DFT results

| Compound | Space group | Case | experiment | Functional | Remark | Result |
|---|---|---|---|---|---|---|
| CuS2 | R-3m | (11-20) slab, slab thickness = 12.7 Å | - | r2SCAN+D3(BJ)-ATM | - | specific surface energy 0.67 J/m2 |
| Co3Cu3Al8 | P-1 | V_Co (q = 0) center (13-fold site), 28-atom host supercell | - | DFT-PBEsol | doubtful: it relaxed to a cell whose proportions differ from the given one's by over 8% | N(E) within ~0.4 eV of EF 0.372 states/eV per atom |
| Ba2La6Te3S5 | Imm2 | - | - | SevenNet-l3i5 (machine-learned potential) | - | transverse sound velocity vt of the polycrystalline aggregate 1.945 km/s; elastic-constant Debye temperature TD 207.2 K |
| CaNi2Ga | P63/mmc | (10-10) surface, 10.6 Å film | - | DFT-r2SCAN | doubtful | N(E) within ~0.2 eV of EF 0.790 states/eV per atom |
| Sr2Bi2O4BrCl | Pm | - | - | MACE-MPA-0 (machine-learned potential) | - | volume 23.2 Å³ per atom |
| RbK7H2Cl2Br4 | Cm | - | - | DFT-PBEsol | doubtful | average electron effective mass 0.76 m_0 |
| BaTiO3 | C2/m | V_O (q = 0) center (site 3 of 3), 30-atom host supercell | BaTiO3 (P4mm): band gap = 3.2 eV (undoped) | DD-r2SCANH | - | theoretical widest gap in the density of states around EF 3.007 eV; theoretical ε(lowest unoccupied) − ε(highest occupied) 2.578 eV; net spin magnetisation per cell 2 Bohr magnetons; maximum local spin moment 0.594 Bohr magnetons |
| HfNi7As2 | I4/mmm | - | - | PBEsol+DMFT | - | theoretical bandgap energy 0.00 eV |